wurtzite GaN (space group P63mc), Zn on Ga's site next to interstitial Li, charge 0 / r2SCAN meta-GGA / net atomic charge from Bader analysis for one Ga atom 3.6 Å from the center of the defect 1.59 e / net atomic charge from Bader analysis for one Ga atom 4.0 Å from the center of the defect 1.62 e / net atomic charge from Bader analysis for one Ga atom 4.1 Å from the center of the defect 1.62 e